Computed values

At the PBEsol level, the (010) surface plane of ZnHg3S4 (space group Cm) (10.1 Å slab) shows an E_vac − E_CBM of 4.80 eV.
At the r2SCAN level, the (11-20) surface of LaPtPdIn (space group R3m) (6.9 Å film) shows a work function of 3.49 eV.
According to r2SCAN+D3(BJ), Mo2NbS5Se (space group Cm) has a cell parameter a of 12.29 Å, a length of lattice vector b of 3.258 Å, a cell length c of 9.694 Å, a ρ_calc of 5.189 g/cm³, an average nearest-neighbour interatomic distance of 2.421 Å and a conventional unit cell angle β of 120.2 °.
At the r2SCAN level, vanadium pentoxide (space group Cc) shows a cell parameter a of 7.334 Å, a length of lattice vector b of 7.412 Å and a cell length c of 8.891 Å.